Q: What does DFT (PBEsol) give for monoclinic TaVH [Cm, no. 8]?
A: The smallest first-neighbour distance of hydrogen is 1.774 Å and the maximum first-shell H–neighbour separation r_max is 1.939 Å.